r²SCAN+rVV10 predicts that KCr5Te8 (C2/m) has a PDOS(E_F) of chromium 3d orbitals per eV per atom of Cr of 0.27, a PDOS(E_F) of tellurium 5s orbitals per eV per atom of Te of 0.014 and a PDOS(E_F) of tellurium 5p orbitals per eV per atom of Te of 0.23.